DFT results

With transition-state theory on r2SCAN+rVV10, we obtain for the reaction [C4H9S]* + TiBr4 → Br* + [C4H9S]TiBr3 at a full inhibitor layer of butanethiol (bound by BuSH → C4H9S* + ½ H2; 6.1 per nm²), less one molecule per cell, on clean (111) surface of copper (10 Pa gas pressure, 1.48 nm² cell) (remark: not checked against measurements; from a constrained structure, not a true saddle; the top may be a constrained point on the way into the layer; with estimated vibrations) a log₁₀ of the net reaction rate per surface site (s⁻¹) at 250 °C, side reactions ignored of -3.6, a log₁₀ of the net reaction rate per surface site (s⁻¹) at 400 °C, side reactions ignored of -2.3 and a log₁₀ of the net reaction rate per surface site (s⁻¹) at 550 °C, side reactions ignored of -1.7.